Calculations on a MgSeO$_{4}$(100) slab (I-4) (10.8-Å-thick slab) with HSE06 yield a theoretical energy gap of 5.43 eV.

Calculations on tetragonal Mn2YGe2 (I4/mmm) with BEEF-vdW yield a magnetization M of 0.78 μB/atom.

Calculations on a Pb$_{6}$Se$_{5}$Te(010) slab (C2/m) (13.1-Å-thick slab) with GAM (remark: doubtful: it includes the strain energy of another functional's geometry) yield a surface energy σ of 0.17 J m-2.

Calculations on In$_{3}$GaSb$_{4}$ (Cm) with r2SCAN yield a theoretical electronic gap between occupied and empty levels of 0.000 eV.

Calculations on a LaPtAl(001) slab (Pnma) (7.8-Å-thick slab) with r2SCAN yield a workfunction of 2.66 eV.

With HSEsol, we obtain for a neutral native lanthanum interstitial (La$_{\mathrm{i}}$) in La$_{2}$PdSi$_{3}$ (P6/mmm) (24-atom host supercell) a DOS near E$_{F}$ (about ±0.4 eV) of 0.324 states/eV per atom.

Calculations on an Ag$_{2}$Cu$_{7}$(110) slab (Immm) (4.2-Å-thick slab) with r2SCAN yield a workfunction of 4.66 eV.

Calculations on ScBiO$_{4}$ (Cmmm) with r2SCAN yield a theoretical largest energy gap near the Fermi level of 1.665 eV and a theoretical electronic gap between occupied and empty levels of 0.740 eV.

Calculations on Sc$_{4}$TeSe$_{3}$Cl$_{4}$ (Fmm2) with LDA yield an electron effective mass of 1.50 m₀.

With SOGGA11, we obtain for neutral argon in an interstitial position (Ar$_{\mathrm{i}}$) in Ba$_{3}$CaTe$_{4}$ (P2/c) (32-atom supercell, elemental reference states) (remark: doubtful: it includes the strain energy of another functional's geometry) a formation energy of 3.05 eV.

With r2SCAN, we obtain for CsRb$_{3}$Cd$_{4}$O$_{2}$Se$_{4}$ (P1) a theoretical energy gap of 1.87 eV.

With rMS-RPBEl, we obtain for a neutral selenium vacancy (Vac$_{\mathrm{Se}}$) (site 3 of 9) in MoV$_{4}$SSe$_{9}$ (R3m) (45-atom supercell, elemental reference states) (remark: doubtful: it includes the strain energy of another functional's geometry) a formation energy of 0.76 eV.

Calculations on As substituting for Sb in YGa2Sb (P4/mmm) (1 in 8) with r2SCAN-L yield a substitution energy of -0.15 eV.

Calculations on Ga substituting for Al (next to 8 Al, 2 Cu and 2 Ti) in TiAgCuAl9 (P4mm) (1 in 36) with TM yield a DOS near E$_{F}$ (about ±0.4 eV) of 0.409 states/eV per atom.

Calculations on neutral bismuth on the calcium site (Bi$_{\mathrm{Ca}}$) (site 2 of 2) in Ca$_{8}$BiSb$_{5}$ (I-4) (28-atom host supercell) with PBEsol yield a DOS near E$_{F}$ (about ±0.4 eV) of 0.530 states/eV per atom.

With HSE06, we obtain for In$_{3}$GaAl$_{3}$N$_{7}$ (R3m) a theoretical largest energy gap near the Fermi level of 1.615 eV and a theoretical electronic gap between occupied and empty levels of 1.615 eV.

With BEEF-vdW, we obtain for Cu$_{2}$NiPd$_{4}$ (C2/m) (remark: doubtful: it includes the strain energy of another functional's geometry) an energy of mixing ΔE$_{mix}$ (reference states: Cu$_{2}$Pd$_{5}$ and Cu$_{2}$Ni$_{5}$, both in space group C2/m) of 3.114 meV per atom.

With r2SCAN, we obtain for TiV$_{14}$W$_{12}$ (I4/mmm) an a of 9.206 Å and a length of lattice vector c of 9.245 Å.

With r2SCAN, we obtain for antimony substituting for silicon (Sb$_{\mathrm{Si}}$) in MnFeSi$_{2}$ (Fm-3m) (on 1 of 16 sublattice sites) a DOS near E$_{F}$ (about ±0.4 eV) of 0.709 states/eV per atom.

With PBEsol, we obtain for a neutral Co vacancy in ZrRuCo2B (P4/mmm) (30-atom cell, from the pure elements) a formation energy of 1.11 eV.

Calculations on Mn5Si (P-62m) with r2SCAN (remark: without LO-TO splitting) yield a highest optical phonon frequency at Γ of 424 cm-1.

With r2SCAN, we obtain for cadmium substituting for platinum (Cd$_{\mathrm{Pt}}$) in CuAu-type NiPt (x_Cd = 12.5%) a DOS near E$_{F}$ (about ±0.4 eV) of 1.091 states/eV per atom.

Calculations on cobalt substituting for nickel (Co$_{\mathrm{Ni}}$) (site 2 of 3) in Y$_{2}$Ni$_{4}$ZnAs$_{3}$ (C222) (on 1 of 12 sublattice sites) with r2SCAN yield an a of 5.623 Å, a unit-cell edge length b of 5.615 Å, a length of lattice vector c of 9.854 Å, an average distance from the dopant site to its 4 nearest neighbors of 2.386 Å and a volumetric strain based on volume per atom of 0.072 %.

With PET-OMat-S (machine-learned potential), we obtain for a neutral Al-on-Mo antisite (site 3 of 3) in Mo3Cu4Al4 (Cm) (33-atom cell, from the pure elements) a formation energy of -0.62 eV.